We ran HSE06-D3(BJ)//r2SCAN+rVV10 on the reaction O-H* + Ru(tmm)(CO)3 → O-Ru(CO)3(tmm·H)* (Ru(tmm)(CO)3 = tricarbonyl(trimethylenemethane)ruthenium) on low-cristobalite SiO2(101) carrying 4.9 single (non-geminal) silanols per nm² (1.63 nm² periodic slab model) (remark: r2SCAN+rVV10 missed its lab check on barriers; the saddle may be that of another motion) and found that its activation energy from the adsorbed state is 1.22 eV and its apparent barrier (transition state vs. separated reactants) is 0.57 eV.